DFT results

When NaCrWS$_4$ (sodium chromium tungsten sulfide) (space group P2/m) is calculated with PBE, the average DOS within approximately ±0.2 eV of the Fermi level is 0.272 states/eV per atom, the spin polarisation near the Fermi level is -46.94 % and the largest on-site spin moment is 2.300 μ_B. When VMo$_3$P$_4$ (vanadium molybdenum phosphide) (space group Pmm2) is calculated with LDA, the average DOS within approximately ±0.2 eV of the Fermi level is 0.559 states/eV per atom.